Calculated properties

According to r²SCAN, a suspended 0.79 nm diameter [111]-oriented nanowire of TiN (titanium(III) nitride) (space group Fm-3m) (38 atoms per repeat, as Ti19N19) (remark: magnetic here, unlike the bulk, perhaps spuriously) has a Fermi-level DOS per atom of 0.315 states/(eV atom). According to r²SCAN, a Ga atom (neighbours O at 1.85, 1.91 and 1.93 Å; nearest metal Zn at 2.96 Å; 1.78 Å from the defect) with the most spin in its sphere at an O vacancy (charge +1; the missing O was bonded to 1 In and 2 Ga; nearest metals Ga at 1.8 Å, Ga at 2.3 Å, In at 3.3 Å, In at 3.3 Å and Ga at 3.5 Å) in amorphous In-Ga-Zn oxide (In:Ga:Zn = 1:2:1) (remark: a learned potential made the glass; this form is never the stable one in HSE06) has a s-like net spin within the atom's PAW radius of 0.182 electrons, a p spin population ρp inside the atom's PAW sphere of 0.134 electrons and a local d spin magnetization in the PAW sphere of -0.004 electrons. At the r²SCAN level, an O vacancy with added SH near the interface of amorphous Al2O3 on amorphous InGaZnO4 (0.6 Å into the amorphous Al2O3 from interface 1) (remark: one site in one model; one charge is only metastable; the glass itself may hold the carrier; the passivant doesn't stay bonded at the defect; the same calculation in HSE06 missed its lab check) shows a +3/+2 CTL referenced to the VBM of amorphous InGaZnO4 of 1.65 eV. At the PBE0-D3(BJ)//ωB97X-D3(BJ) level, gaseous HfCl3(NH2) (name: amidotrichlorohafnium) (remark: not checked against measurements) shows a vertical ionization energy of 10.19 eV, an adiabatic IP of 9.71 eV, a VEA of 0.15 eV, an adiabatic electron affinity (AEA) of 0.63 eV and a vertical detachment energy (VDE) of the anion of 2.15 eV. At the CCSD(T)//ωB97X-D3(BJ) level, dissociative ionization of gaseous POF into PF + O⁺ + 2 e⁻ by electron impact (remark: not checked against measurements) shows a thermochemical threshold at 0 K of 20.52 eV. According to rev-vdW-DF2, CH3CH* → CH3* + CH* on hex. MoSi2(10-11) (Si-term.) (remark: this method missed its lab check) has an activation energy from the adsorbed reactant of 1.78 eV. At the rev-vdW-DF2 on r²SCAN+rVV10 geometries level, one Al atom on free-standing pristine monolayer 1H-MoS2, at 4% biaxial tension (remark: not checked against measurements) shows a trans-sheet penetration energy barrier measured from the as-landed position of 2.40 eV. According to HISS, an O vacancy with added 2 H near the interface of amorphous Al2O3 on bixbyite In2O3(001) (5.2 Å into the amorphous Al2O3 from interface 1) (remark: one site in one model; shallow levels aren't counted; the passivant doesn't stay bonded at the defect; includes a wider rearrangement of the stack) has an equilibrium charge state (EF at the VBM of bixbyite-phase In2O3) of 4 e and an equilibrium charge state (EF at the CBM of bixbyite-type In2O3) of 2 e. According to rev-vdW-DF2, Co(iPr-dad)2 adsorbed on Al/Co-terminated CoAl(110) (iPr-dad: 1,4-diisopropyl-1,4-diazabutadiene) has a longest Co-N bond length in the adsorbate of 2.03 Å, a longest C-N bond length in the adsorbate of 1.52 Å and a C–H bond distance in the adsorbate of 1.18 Å. At the optB88-vdW//rev-vdW-DF2 level, the reaction H2* + Br* → HBr* + H* on W(110) (remark: not checked against measurements) shows a ΔEr (each adsorbed species calculated separately) of 1.45 eV. According to HSE06 on r²SCAN geometries, a Ga atom (bonded to 4 O; 3.56 Å from the defect) at interstitial H (charge -1; as H on metal; nearest metals Ga at 1.6 Å, Ga at 2.2 Å, Ga at 3.0 Å, Zn at 3.1 Å and Zn at 3.3 Å) in amorphous Ga-Zn oxide (Ga:Zn = 1:1) (remark: such values missed their lab check; a learned potential made the glass; usually not the lowest form at this charge) has a ⁷¹Ga quadrupolar coupling constant C_Q of 13.3 MHz. At the HSE06 on r²SCAN geometries level, an O atom (bonded to 4 Zn; 3.01 Å from the defect) at an O vacancy (charge 0; the missing O was bonded to 2 Ga and 1 Zn; nearest metals Ga at 1.4 Å, Ga at 1.6 Å, Zn at 1.7 Å, Zn at 3.3 Å and Zn at 3.4 Å) in amorphous Ga-Zn oxide (Ga:Zn = 1:5) (remark: such values missed their lab check; a learned potential made the glass) shows a C_Q (e²qQ/h) of ¹⁷O of -2.22 MHz.